At the RPBE//rev-vdW-DF2 level, the reaction MoCp2* → Mo(Cp)* + (Cp)* on Mo(110) shows an activation barrier from the adsorbed reactant of 0.16 eV.
According to DFT (LDA), Al-doped polar orthorhombic HfO2 (Pca2₁) with Al on 12.5% of cation sites and charge-compensating vacancies on 3.12% of O sites ((111) film at -2% biaxial strain, one quasi-random Hf28Al4O62 cell, single domain, axis 1 the long one and 3 along the polarization as counted from fluorite) (remark: not checked against measurements; a more distorted form of the stress-free polar phase is lower) has an elastic constant C11 of 342 GPa, an elastic constant C22 of 389 GPa, an elastic constant C33 of 357 GPa, an elastic constant C23 of 130 GPa, an elastic constant C13 of 104 GPa and an elastic constant C12 of 150 GPa.
According to ωB97M-V without VV10//ωB97X-D3(BJ), gaseous AlH2(NEt2) (name: (diethylamido)dihydridoaluminium) (remark: not checked against measurements) has a mean static electronic polarizability of 13.3 Å³.
At the ωB97X-D3(BJ) level, gaseous Ru(CO)3(thf) (name: tricarbonyl(tetrahydrofuran)ruthenium) shows a shortest Ru-C distance (center to ligand) of 1.839 Å, a longest Ru-C distance (center to ligand) of 1.907 Å, a Ru-O distance (center to ligand) of 2.159 Å, a smallest C-Ru-C angle of 89 degrees, a largest C-Ru-C angle of 139 degrees and a smallest C-Ru-O angle of 94 degrees.
At the rev-vdW-DF2 with HSE06 band edges level, interstitial Ag in diamond-cubic Ge [Fd-3m] (with the pure elements as reservoirs) (remark: an unsure finite-size correction; a lower state may be missing; not checked against measurements) shows a formation energy with Fermi level in mid gap of 2.33 eV and a most stable charge with Fermi level in mid gap of 1 e.
According to r²SCAN+rVV10, diethylzinc on clean Al(111) (coverage 0.91 per nm², intact) (remark: at best metastable, as a reacted form is lower in r2SCAN+rVV10) has a work function change on adsorption of -0.07 eV.
At the r²SCAN + one-dimensional multiphonon theory with HSE06 coupling level, C-site Be in 4H-CSi (on the quasi-cubic site of C, net spin 0 μB at charge +2 and 1 μB at charge +1, in a metastable form at charge +1) (remark: it has rearranged away from the named sites; one charge is never the lowest (negative U); other routes probably dominate; such values missed their lab check badly, and real capture can be far faster) shows a direct multiphonon capture cross-section at 300 K (electron capture at charge +2) of 5.6e-20 cm².
At the harmonic transition-state theory on r²SCAN+rVV10//rev-vdW-DF2 level, the reaction Ti(N(CH3)2)3(Cp)* → Ti(CH3NCH2)(N(CH3)2)2(Cp)* + H* on Al-terminated Al3Ti(110) (remark: the same calculation in rev-vdW-DF2 missed its lab check on barriers) shows a log10 of the forward rate constant in s⁻¹ (200 °C) of 0.2, a log10 of the forward rate constant in s⁻¹ (300 °C) of 2.2, a log10 of the forward rate constant in s⁻¹ (400 °C) of 3.7 and a log10 of the reaction probability per collision from the gas (300 °C) of -8.3.
According to ωB97M-V//ωB97X-D3(BJ), Sb–OH bond cleavage in gas-phase Sb(OH) (remark: not checked against measurements) has a bond dissociation energy at 0 K of 3.06 eV.
At the PBE0-D3(BJ)//ωB97X-D3(BJ) level, the gas-phase dissociative electron attachment e⁻ + YOBr → YBr⁻ + O (remark: not checked against measurements) shows a thermochemical threshold energy at 0 K of 5.90 eV.
According to ωB97M-V//ωB97X-D3(BJ), the gas-phase dissociation CH2tBu⁺ (rearranged) → tBu + CH2⁺ (parent molecule: neopentyl radical) (remark: not checked against measurements) has a dissociation energy at 0 K of 7.94 eV.
According to r²SCAN+rVV10, an MFM capacitor at 0 V (ferroelectric: tetragonal P4mm KNbO3 (001), both electrodes: Al (001)) (17 cation planes thick, ending in NbO2, fcc Al strained to fit the film, abrupt single-domain model) (remark: not checked against measurements; sensitive to the k-mesh; carriers spilled into the film in r2SCAN+rVV10, so barriers and fields reflect a pinned band edge, not the interface) has an electric displacement field in the film's middle of 35.6 μC/cm².
According to RPBE//rev-vdW-DF2, the reaction Pt(CH2)(CH3)2(Cp)* → Pt(CH3)2(Cp)* + CH2* on Si-terminated PtSi(011) (axes b < a < c) (remark: this method puts whole depositions too far uphill) has a reaction energy (each species adsorbed separately) of 0.25 eV.
According to one-shot HSE06 on r²SCAN+rVV10 orbitals and geometries, a free-standing (010) film of 4 cation layers cut from polar orthorhombic (Pca21) Hf0.5Zr0.5O2 (polar axis c, Hf and Zr in alternate planes, with 2 H2O taken up on each face per 27 Å² cell) (remark: the same calculation in r2SCAN+rVV10 missed its lab check) has a surface energy (mean of both faces, relative to the crystal and free H2O at 0 K) of -0.03 J/m² and an energy change from the bare film (per H2O taken up, negative if favorable) of -1.526 eV.
According to r²SCAN molecular dynamics, one impact of a neutral 15 eV He atom on bare W(100) (incident along the normal, on a line that passes 1.45 Å from W at the top and 1.35 Å from W 1.5 Å below the top, slab at 0 K, depths below the host's highest atom, negative above it) (remark: one trajectory, not a mean) has a kinetic energy of the projectile (at 243.2 fs) of 0.64 eV.
At the rev-vdW-DF2//r²SCAN+rVV10 level, the reaction MoCl5 → MoCl4* + Cl* at a full inhibitor layer of acetic acid (bound by AcOH → C2H3O2* + H*; 3.2 per nm²) on clean C54-TiSi2(001) surface (1.57 nm² cell) (remark: not checked against measurements; other bonds change too; the slab has a lower form) shows a reaction energy (from the separated reactants to the adsorbed products) of -3.01 eV.